formula; case; method; remark; E_t − E_v (+2/+1), Si [eV]
V_O near the SiO2/Si(110) interface; distance to interface 2 = 4.7 Å, in a-SiO2, Si coordination number 2; HISS; "one site in one model; a metastable level in HSE06; the same calculation in HSE06 missed its lab check"; 0.75